DFT results

We ran HSE06 on N on O's site next to N on O's site in monoclinic HfO2 in P21/c (charge -1, spin 1/2, on the O site with 4 Hf at a mean 2.20 Å and the O site with 4 Hf at a mean 2.20 Å, about Ci symmetry, nucleus: N with 4 Hf at 2.11 to 2.25 Å, part of the defect and with the most spin, mean of 2 alike) (remark: this charge is never the stable one) and found that its ¹⁴N principal hyperfine coupling constant (smallest in magnitude) is -1.45 MHz, its intermediate-magnitude principal value of the ¹⁴N hyperfine tensor is -1.77 MHz, its largest-magnitude principal component of the nitrogen-14 hyperfine interaction is 60.2 MHz and its core-polarization contribution to the ¹⁴N isotropic hyperfine coupling constant is -20.9 MHz. We ran ωB97M-V//ωB97X-D3(BJ) on the gas-phase reaction HfCpCl3 + SiF(OSiH3)3 → HfCl3F + Si(OSiH3)3(cyclo[CHCHCHCHCH]) (second reactant: a molecular model of a fluoride; surface modeled: silica) (remark: not checked against measurements) and found that its enthalpy of activation at 298 K (singlet pathway, from separated reactants) is 163.2 kJ mol⁻¹. When a Zn atom (bonded to 3 O; to 4 O without the defect; 3.55 Å from the defect) at an O vacancy holding one H (charge +1; as H on metal; the missing O was bonded to 2 In and 2 Zn; nearest metals Zn at 2.0 Å, In at 2.2 Å, Zn at 2.2 Å, In at 2.3 Å and Ga at 3.7 Å) in amorphous oxide with a metal composition of In:Ga:Zn = 5:1:6 is calculated with LAK on r²SCAN geometries (remark: such values missed their lab check; a learned potential made the glass), the ⁶⁷Zn quadrupole coupling C_Q (eQV_zz/h) is 51.6 MHz. We ran LAK on r²SCAN geometries on a Zn atom (bonded to 4 O; 2.77 Å from the defect) at an O vacancy holding two H (charge 0; as two H on metals; the missing O was bonded to 3 In and 1 Zn; nearest metals Zn at 1.9 Å, In at 2.1 Å, In at 2.2 Å, In at 2.7 Å and Zn at 3.2 Å) in amorphous In-Zn oxide (In:Zn = 1:1) (remark: such values missed their lab check; a learned potential made the glass) and found that its ⁶⁷Zn quadrupole coupling C_Q (eQV_zz/h) is -18.2 MHz. When the reaction GeH4(g) → GeH3* + H* (dissociative adsorption; GeH3 goes to the C atom and H to the Si atom) at an atom of a step's edge and a top atom bonded to it (bare C and bare Si) on otherwise H-covered 4H-SiC(0001) with bilayer steps (2.62 nm² cell) is calculated with transition-state theory on RPBE//r²SCAN+rVV10 (remark: r2SCAN+rVV10 missed its lab check on barriers), the log10 of the number of barrier crossings per second per free site from the gas at 1 Torr, 1100 °C is 1.0, the log10 of the number of barrier crossings per second per free site from the gas at 1 Torr, 1350 °C is 1.3 and the log10 of the number of barrier crossings per second per free site from the gas at 1 Torr, 1600 °C is 1.6. When Br at the Se position (BrSe) in monoclinic arsenic(III) selenide (As₂Se₃) in No. 12 (4i lattice site bonded to 3 As, mean bond length 2.62 Å, formation energies referenced to the elements in their standard phases) is calculated with r²SCAN+rVV10 with HSE06 band edges (remark: not checked against measurements), the defect formation energy E^f for a mid-gap Fermi level is -0.22 eV and the favored charge state for the Fermi level at the gap center is 1 e. When Al(CH₃)₂ClF(a) → Al(CH₃)₂F(a) + Cl(a) on the Al-terminated (110) face of Al₃Ti is calculated with harmonic transition-state theory on RPBE//rev-vdW-DF2, the 200 °C forward rate constant, log10(k/s⁻¹) is 5.7, the 300 °C forward rate constant, log10(k/s⁻¹) is 6.9, the 400 °C forward rate constant, log10(k/s⁻¹) is 7.7 and the log10(k_rev/s⁻¹) at 300 °C, per site at unit coverages is 10.1. When decomposition of adsorbed Al(CH₃)Br₂ to adsorbed AlBr₂ and adsorbed CH₃ on Al/Sc-terminated Al₃Sc(111) is calculated with rev-vdW-DF2, the Al–C distance in the transition state, breaking bond is 2.42 Å, the magnitude of the TS imaginary frequency with the slab atoms held fixed is 161 1/cm, the net Bader charge of the adsorbate at the transition state is -1.23 e and the ZPE correction to the forward barrier is -0.03 eV. When an O atom (bonded to 2 Ga and 2 Zn; 3.61 Å from the defect) at an O vacancy (charge 0; the missing O was bonded to 1 In and 2 Zn; nearest metals Zn at 1.7 Å, Zn at 1.7 Å, In at 2.5 Å, Ga at 3.6 Å and Zn at 3.6 Å) in a-InGaZnO₄ obtained at a quenching rate of 270 K ps⁻¹ is calculated with r²SCAN (remark: such values missed their lab check; a learned potential made the glass; the sign means little, as η is near 1), the C_Q(¹⁷O) is 2.62 MHz and the quadrupolar asymmetry parameter ηQ is 0.94. When CH3CH2OH adsorbed on W(110) is calculated with RPBE//rev-vdW-DF2 (remark: the same calculation in rev-vdW-DF2 missed its lab check), the binding energy to the surface (negative if bound) is -0.27 eV and the ΔEf (vs. CH₄(g), H₂O(g), H₂(g)) is 1.66 eV. When Ag on Si's site next to interstitial H in diamond cubic Si in Fd-3m (charge -1, spin 1/2, about Cs symmetry, nucleus: Si with 4 Si at 2.35 to 2.36 Å, 3.8 Å from the atom with the most spin, mean of 2 alike, the higher in axial coupling's size of 2 such) is calculated with DD-PBE0 on HSE06 geometries (remark: not fully relaxed), the site spin magnetisation (Voronoi-cell integration) is 0.016 electrons. We ran B2GP-PLYP-D3(BJ)//ωB97X-D3(BJ) on the gas-phase dissociative electron attachment e⁻ + LaCl3(SMe2) → LaCl2(SMe2)⁻ + Cl (remark: not checked against measurements; a ground state's spin is unsure) and found that its minimum energy thermochemically required for the reaction at 0 K is 4.80 eV. We ran HSE06 on a complex of Ge at the Si position and O at the N position (GeSi–ON) in β-trisilicon tetranitride (charge 0, spin 1/2, on the N site with 3 Si at a mean 1.73 Å, about Cs symmetry, nucleus: N with 3 Si at 1.75 to 1.76 Å, 2.55 Å from the atom with the most spin) (remark: this charge is never the stable one) and found that its ¹⁴N principal hyperfine coupling constant (smallest in magnitude) is 3.37 MHz, its intermediate-magnitude principal value of the ¹⁴N hyperfine tensor is 3.37 MHz, its largest-magnitude principal component of the nitrogen-14 hyperfine interaction is 13.8 MHz and its core-polarization contribution to the ¹⁴N isotropic hyperfine coupling constant is -3.26 MHz. When W substituting for one Rh atom in the first layer of the Rh(111) surface is calculated with RPBE on rescaled rev-vdW-DF2 geometries (remark: the same calculation in rev-vdW-DF2 missed its lab check on pure metals), the W_Rh defect formation energy with chemical potentials from solid W and solid Rh is -0.54 eV and the ΔE_seg (this site minus the equivalent site at 4.3 Å depth) is 0.53 eV. When interstitial O in α-quartz SiO2 in P3221 (charge 0) is calculated with r²SCAN (remark: such values missed their lab check), the O 1s BE shift vs. defect-free bulk in the initial-state approximation (single atom 3.8 Å from the defect centre, higher-valued of 2 environments at this distance) is 0.12 eV. When gaseous InFBr (name: bromofluoroindium) is calculated with B2GP-PLYP-D3(BJ)//ωB97X-D3(BJ) (remark: not checked against measurements), the vertical IP is 9.29 eV, the adiabatic ionization energy is 8.34 eV, the vertical EA is 2.75 eV, the adiabatic electron affinity is 3.28 eV and the vertical photodetachment energy of the anion is 3.63 eV. We ran r²SCAN+rVV10//rev-vdW-DF2 on the reaction TiCl4* + SiH3* → TiCl3* + SiH3Cl* on Si-terminated C49-TiSi2(021) (axes a < c < b) (remark: the same calculation in rev-vdW-DF2 missed its lab check; a lower minimum lies just before the saddle; DFT didn't follow the whole path) and found that its energy barrier measured from the isolated adsorbed reactants is 0.83 eV. When baddeleyite-type ZrO₂ (P21/c) containing compensating V_O on 3.12% of the O sublattice and 6.25% Sr (cation basis) that fills in turn neighboring cation planes whose normal is the polar phase's b axis (no external stress, supercell composition Zr₃₀Sr₂O₆₂) is calculated with PBEsol, the one third of the trace of the static dielectric tensor at fixed strain is 20.8, the smallest principal value of εr^S (static) is 17.4, the intermediate principal component of the static permittivity tensor (clamped) is 22.1 and the maximum principal value of the clamped static dielectric tensor (constant strain) is 23.0. When Mg-doped polar orthorhombic Hf₀.₅Zr₀.₅O₂ (Pca2₁) with Mg on 3.12% of cation sites and charge-compensating vacancies on 1.56% of O sites ((111) film, +2% biaxial strain, one Zr₁₆Hf₁₅MgO₆₃ SQS, lowest-barrier unconstrained switching path found, 32 f.u.) is calculated with HSE06 on r²SCAN+rVV10 geometries (remark: the saddle is unconfirmed), the theoretical Eg (at the transition state) is 5.70 eV. When the Mn_Al-N_i pair in cubic aluminium (Al) in No. 225 (108-site cell, d_pair = 4.33 Å, 1 host neighbor in common, CN(N–Al) = 4) is calculated with r²SCAN (remark: not checked against measurements; may not be converged with the k-mesh), the Eb (positive if bound) is 0.057 eV. We ran optB88-vdW//rev-vdW-DF2 on the decomposition of surface-bound CH₃CHCH₂ to surface-bound CH₂CHCH₂ and hydrogen adatom on Co(0001) (remark: the same calculation in rev-vdW-DF2 missed its lab check) and found that its ETS − EIS, with the adsorbed reactant as initial state is 0.60 eV and its transition-state energy relative to the gas-phase reactant is -0.46 eV. We ran transition-state theory with Eckart tunneling on PBE0-D3(BJ)//ωB97X-D3(BJ) on the gas-phase reaction CH3CH2OH + Si(OH)(OSiH3)3 → H2O + Si(OSiH3)3(OCH2CH3) (second reactant: a molecular model of a lone silanol; surface modeled: silica) (remark: not checked against measurements) and found that its log10 of the high-pressure-limit rate constant (cm³ molecule⁻¹ s⁻¹) at 100 °C is -27.1, its log10 of the high-pressure-limit rate constant (cm³ molecule⁻¹ s⁻¹) at 200 °C is -25.1, its log10 of the high-pressure-limit rate constant (cm³ molecule⁻¹ s⁻¹) at 300 °C is -23.6 and its log10 of the high-pressure-limit rate constant (cm³ molecule⁻¹ s⁻¹) at 400 °C is -22.6. We ran transition-state theory on rev-vdW-DF2//r²SCAN+rVV10 on the reaction Cl* + H* → HCl(g) (recombinative desorption) at neighbouring atoms of two dimers in one row (Si-Cl and Si-H) on otherwise H-terminated Si(001)-(2×1) with one Ga atom as the dimer partner of the first atom (no hydrogen adsorbed on gallium, 2.36 nm^2 supercell) (remark: r2SCAN+rVV10 missed its lab check on barriers; a lower path may exist; the products lie above the transition state) and found that its log k (base 10, s⁻¹), 400 °C is -6.0, its log k (base 10, s⁻¹), 600 °C is -1.5, its log k (base 10, s⁻¹), 800 °C is 1.4 and its log k (base 10, s⁻¹), 1000 °C is 3.4. We ran PBE0-D3(BJ)//ωB97X-D3(BJ) on the gas-phase ion-pair formation e⁻ + Hthd → thd⁺ (rearranged) + H⁻ + e⁻ (parent molecule: 2,2,6,6-tetramethyl-3,5-heptanedione (enol), thd: the neutral radical of the 2,2,6,6-tetramethyl-3,5-heptanedionato ligand) (remark: not checked against measurements) and found that its minimum energy thermochemically required for the reaction at 0 K is 9.62 eV. We ran r²SCAN-D4//ωB97X-D3(BJ) on the gas-phase dissociation HNEt2 → CH3CHNHCH2CH3 + H (parent molecule: diethylamine) (remark: not checked against measurements) and found that its 0 K bond dissociation energy is 3.63 eV. We ran HSE06-D3(BJ)//r²SCAN+rVV10 on the reaction Al* + F* + SiI4(g) → AlI* + SiFI3(g) at a top Al atom (originally bonded to 5 F) on α-AlF3(01-12) at its fivefold site (1.92 nm² cell) (remark: not checked against measurements; a state may be metastable) and found that its ΔE of ligand uptake is 0.58 eV. We ran transition-state theory on optB88-vdW//r²SCAN+rVV10 on the reaction [CH3S]* + HfCl4 → Cl* + [CH3S]HfCl3 at a full inhibitor layer of methanethiol (bound by MeSH → CH3S* + ½ H2; 6.3 per nm²) on bare Ru(0001) surface (supercell area 1.57 nm², p_gas = 10 Pa) (remark: not checked against measurements; a higher saddle may lie on the way; from a constrained structure, not a true saddle; with estimated vibrations) and found that its Arrhenius activation energy of the surface reaction starting from the adsorbed state at 250 °C is 0.68 eV, its log10 of the forward rate constant from the adsorbed state (s⁻¹) at 250 °C is 6.6 and its log10 of the reaction probability at 250 °C is -10.9. When the gas-phase reaction Cr(CO)5(thf) → Cr(CO)4(thf) + CO (thf: tetrahydrofuran) is calculated with PBE0-D3(BJ) (remark: this method missed its lab check), the bond dissociation energy at 298 K (as an enthalpy) is 143.2 kJ mol⁻¹ and the entropy of reaction at 298 K and 1 bar is 153 J/(mol K). We ran rev-vdW-DF2 on I adlayer on δ-Ni₂Si (100) with Ni termination, indexed with b < a < c (slab area 1.05 × 10⁻¹⁴ cm² per cell) (remark: at best metastable in rev-vdW-DF2; a forced packing, past saturation) and found that its φ (coverage 8.6 nm⁻²) is 5.16 eV and its layer-averaged Bader charge of the adsorbates at a surface density of 8.6 nm⁻² is -0.16 e. When gaseous Zr(NEtMe) (name: (ethylmethylamido)zirconium) is calculated with binary-encounter-Bethe (BEB) theory on Hartree-Fock orbitals with an ωB97M-V threshold (remark: not checked against measurements; Hartree-Fock's electronic state may differ from DFT's; a ground state's spin is unsure), the maximum total electron ionization cross section σ_max is 16.4 Å² and the electron ionization (EI) cross-section peak energy is 64 eV. When an O atom (bonded to 4 Zn; 3.58 Å from the defect) at interstitial H (charge -1; as a hydroxyl; nearest metals Zn at 2.5 Å, In at 2.5 Å, Zn at 2.6 Å, Zn at 2.6 Å and In at 2.7 Å) in amorphous oxide with a metal composition of In:Ga:Zn = 1:1:4 is calculated with LAK on r²SCAN geometries (remark: such values missed their lab check; a learned potential made the glass; it may ionize in a larger cell; metals trap two of the electrons, and in HSE06 such forms are almost never as stable as charge +1; includes a lasting rearrangement of the glass), the C_Q(¹⁷O) is 2.41 MHz. We ran B2GP-PLYP-D3(BJ)//ωB97X-D3(BJ) on the gas-phase ion-pair formation e⁻ + MgCl(SMe) → MgCl⁺ + SMe⁻ + e⁻ (remark: not checked against measurements) and found that its minimum energy thermochemically required for the reaction at 0 K is 9.14 eV.